DFT results

| formula | case | functional | nearest-neighbour I–C distance, charge state +2 [Å] | off-centre displacement of the I atom at charge +2 [Å] | nearest-neighbour I–C distance, charge state +1 [Å] | off-centre displacement of the I atom at charge +1 [Å] |
|---|---|---|---|---|---|---|
| diamond (C) | point defect I_{C} | DD-RSH-CAM | 1.89 | 0.14 | 1.91 | 0.27 |